| Crystal | Functional | Remark | Result |
|---|---|---|---|
| orthorhombic SrCaGe(100) covered by orthorhombic Nb3B4(001) | r2SCAN+rVV10 | - | d_min (film–substrate) 2.49 Å; dipole-induced potential shift at the interface 2.19 eV |
| Zn/O-terminated diamond(111) stack | r2SCAN | - | interfacial energy -2.66 J/m² |
| Hf0.8Ba0.2O1.8/4H-SiC insulator-semiconductor interface | r2SCAN with hybrid band edges | a learned potential made the glass | valence-edge offset (barrier for holes from the semiconductor into the insulator) 2.195 eV |
| Fm-3m Ag(100) on Fddd RuGa2(111) | r2SCAN+rVV10 | this method failed a lab check: work of separation | work per unit area to separate the interface into two free surfaces 2.11 J/m² |
| orthorhombic AuSn4(010) covered by hexagonal HfB2(10-11) | r2SCAN+rVV10 | - | work per unit area to separate the interface into two free surfaces 1.88 J/m²; d_min (film–substrate) 2.34 Å; work function of the film minus that of the substrate 0.05 eV |
| bilayer with HfS3 on top of WSi2N4 | r2SCAN+rVV10 | - | interlayer adhesion energy 19.70 meV Å⁻²; d_int 3.315 Å; interface dipole (ID) 0.075 eV |
| Pt3Sn(111) on GaN(10−10) (wurtzite structure) | r2SCAN+rVV10 | this method failed its lab check | reversible work per unit area to separate the interface into two free surfaces 2.30 J/m²; effective work of adhesion min(W_sep, 2γ_metal) 2.30 J/m²; contact angle 70 deg |
| R-3m RbLuS2(0001) on Cmcm Ta3N5(001) | r2SCAN+rVV10 | - | work per unit area to separate the interface into two free surfaces 0.26 J/m²; d_min (film–substrate) 3.25 Å; dipole-induced potential shift at the interface -1.68 eV |